Computed values

When neutral antisite hafnium on the titanium sublattice in ordered Hf0.5Ti0.5N (Pmmn) (32-atom cell) is calculated with PBEsol, the electronic DOS in a window of about ±0.4 eV centered on the Fermi energy is 0.336 states/eV per atom.

When a neutral Au vacancy in AuCuAl4 (Cccm) (36-atom cell) is calculated with PBEsol, the electronic DOS in a window of about ±0.4 eV centered on the Fermi energy is 0.367 states/eV per atom.